Calculated properties

diamond (carbon), substitutional Ag (Ag<sub>C</sub>), charge -1, spin 1, about C3v symmetry, nucleus: C with 4 C at 1.52 to 1.55 Å, 3.93 Å from the atom with the most spin, mean of 6 alike by HSE → principal ¹³C hyperfine value (smallest in size) 15.6 MHz, principal ¹³C hyperfine value (middle in size) 15.6 MHz, principal ¹³C hyperfine value (largest in size) 21.3 MHz, core-polarization part of the isotropic ¹³C hyperfine coupling -1.57 MHz